When U₂SbN₂ (I4/mmm) is calculated with HSE06, the magnetic moment is 0.6 μB per atom.
We ran r2SCAN on a (010) film of Ni₅Si (~11 Å thick, outermost Ni replaced by Co) and found that its magnetic moment is 0.6 μB per atom.